La3Co intermetallic [Pnma]; r²SCAN; unit-cell edge length a: 6.964 Å; lattice parameter b: 9.943 Å; unit cell dimension c: 6.854 Å; density: 6.657 g/cm3; average distance from each atom to its closest neighbor: 2.570 Å; separation of the closest pair of atoms: 2.346 Å
SnGe3S2Te2 [Pm], Sb substituting for Ge (next to 1 S), 1 in 12; GGA-PBEsol; unit-cell edge length a: 6.073 Å; lattice parameter b: 4.040 Å; unit cell dimension c: 8.207 Å; ⟨d_NN⟩ at the dopant site: 2.545 Å; relative change in volume per atom: 0.469 %